Simulation summary

the aqueous conversion of [Cd(SO4)2(H2O)4]²⁻ (octahedral, singlet, ligand bound by 2 sulfuryl O) to [Cd(SO4)2(H2O)5]²⁻ (pentagonal bipyramidal, singlet, ligand bound by 2 sulfuryl O) (balanced by liquid water; ligand, in any protonation state: sulfate) was studied in r2SCAN-D4/SMD//B3LYP-D4 with no outer waters (remark: not checked against measurements), where its standard Gibbs energy change at 25 °C equals 17.3 kJ/mol.